Simulation summary

Q: What does r2SCAN with HSE06 band edges give for the LaZn4/6H-SiC(000-1) interface (remark: this method failed its lab check)?
A: The Schottky barrier height for electrons is 1.75 eV and the Schottky barrier height for holes is 1.16 eV.

Task: estimate the DFT (r2SCAN) result for amorphous Si0.9Al0.1O1.95 on monolayer WS2 (remark: a learned potential made the glass; this method failed its lab check).
Answer: gate dielectric density 2.259 g/cm3 and ε_inf (insulator) 2.162